HSE06+D3 run on monoclinic AlB3N2P2 in Cm finished: a-axis lattice constant = 12.82 Å, unit-cell parameter b = 3.040 Å, unit-cell edge length c = 5.213 Å, density = 2.486 g cm⁻³, mean nearest-neighbour distance = 1.606 Å, lattice angle β of the conventional cell = 100.9 °
r²SCAN run on Sc6AgTe2 in P-62m, (10-10) surface, 6.7 Å film finished: electronic DOS in a window of about ±0.2 eV centered on the Fermi energy = 1.324 states/eV per atom